DFT results

compound  space group  method  remark  result
ZrTaIrZn  P4mm  PBE  -  density of states within about 0.2 eV of the Fermi level 0.806 states/eV per atom; mean Fermi velocity 3.504 10⁵ m/s
ScYN2  P3m1, #156  PBEsol  without LO-TO splitting  top optical phonon 547 cm⁻¹